Simulation summary

compound	space group	system	method	remark	maximum atomic displacement in the host lattice [angstrom]
V5Mo4	I4/mmm	neutral N interstitial, 27-atom cell	r²SCAN	-	0.321
Pd2SeTe3	P21, no. 4	neutral tellurium self-interstitial, 24 atoms per supercell	r2SCAN+rVV10	-	2.917
CoCsK2O2	I4/mmm, no. 139	neutral vacant cesium site, 30 atoms per supercell	r²SCAN	-	0.289
F6MnTi	R-3, no. 148	neutral titanium self-interstitial, 32 atoms per supercell	r²SCAN	-	0.230
AcF6Ga	R-3m, no. 166	neutral interstitial oxygen atom, 24 atoms per supercell	HSE06	-	0.409
B2In3Rh6Sn2	P-62m, no. 189	neutral vacant rhodium site, 26 atoms per supercell	r²SCAN	-	0.117
F5KRb4	Immm, no. 71	neutral potassium self-interstitial, 30 atoms per supercell	r²SCAN	-	1.399
AlCdLa3S7	P63, no. 173	neutral aluminum self-interstitial, 24 atoms per supercell	r²SCAN	-	2.034
fluorite O2Pu	-	neutral interstitial lithium atom, 24 atoms per supercell	GGA-PBEsol	-	0.056
Pb6Se3Sn2Te5	Amm2, no. 38	neutral lead self-interstitial, 32 atoms per supercell	r²SCAN	-	0.764
CaBi2ZrO6	R3	neutral Ca interstitial, 30-atom cell	HSE06	-	1.359
Bi2InSr	P4/mmm, no. 123	neutral strontium self-interstitial, 32 atoms per supercell	r²SCAN	-	3.434
AsAuSr	P63/mmc, no. 194	neutral interstitial copper atom, 24 atoms per supercell	r²SCAN	-	0.410
Hf4PdCu	P4/mmm	neutral H interstitial, 54-atom cell	r²SCAN	-	0.084
BaO6OsPb	P312, no. 149	neutral barium self-interstitial, 27 atoms per supercell	r²SCAN	-	1.959
AgBr3Rb2	Pnma, no. 62	neutral vacant bromine site (site 2 of 3), 48 atoms per supercell	GGA-PBEsol	-	1.088
As3Ga6N2P	P1, no. 1	neutral interstitial oxygen atom, 24 atoms per supercell	r²SCAN	-	0.419
CuPS	Pnma	neutral Cu interstitial, 24-atom cell	r²SCAN	-	0.167
Al4Ge2Mg2Rh	C2/m, no. 12	neutral rhodium self-interstitial, 36 atoms per supercell	GGA-PBEsol	-	0.103
PdScY	P31m, no. 157	neutral vacant scandium site, 27 atoms per supercell	r²SCAN	-	0.265
MnO2	Fd-3m	neutral F interstitial, 24-atom cell	r²SCAN	not the ground state	0.262
Sc3Si2	P4/mbm	neutral Si vacancy, 30-atom cell	r²SCAN	-	0.092
Ag2Si4Y3	C2/m, no. 12	neutral silicon self-interstitial, 27 atoms per supercell	r²SCAN	-	1.416
In7NP3As3	Imm2	neutral P interstitial, 28-atom cell	GGA-PBEsol	-	1.341